Simulation summary

V3AuN (Pm-3m) was studied in r2SCAN meta-GGA, where its optical absorption per unit volume of a small spherical particle in water between 400 and 700 nm equals 13 μm²/μm³ and its optical absorption per unit volume of a small spherical particle in water between 700 and 1350 nm equals 4.4 μm²/μm³.
Within r2SCAN meta-GGA, MgNiZn11 (No. 12) is found to have an average volume of magnesium atoms by Bader partitioning of 6.8 Å^3, an average volume of nickel atoms by Bader partitioning of 14.0 Å^3 and an average volume of zinc atoms by Bader partitioning of 15.2 Å^3.